DFT results

According to r2SCAN+rVV10//rev-vdW-DF2, the reaction Mo(CH2CHCH2)Cp(CO)2(g) + 8 HCOOH(g) → Mo(s) + 18 CO(g) + 13 H2(g) (remark: this method missed its lab check, putting depositions too far uphill) has a ZPE-uncorrected reaction energy (electronic energies only) of 23.14 eV, a reaction free energy at 200 °C with each gas at 1 bar of 5.03 eV, a reaction free energy at 300 °C with each gas at 1 bar of 1.98 eV and a reaction free energy at 400 °C with each gas at 1 bar of -1.09 eV.